DFT results

Calculations on an unsupported ultrathin film of rutile-phase TiO$_2$ (P42/mnm) consisting of 6 cation planes parallel to (101) (at -2% biaxial strain, bare) with PBEsol on r²SCAN+rVV10 geometries (remark: not checked against measurements; these methods wrongly put other TiO2 phases below rutile) yield an energy relative to the bulk rutile (P42/mnm) phase without strain of 318.7 meV per cation and an energy of the equally strained crystal that it was cut from relative to the bulk rutile (P42/mnm) phase without strain of 32.4 meV per cation.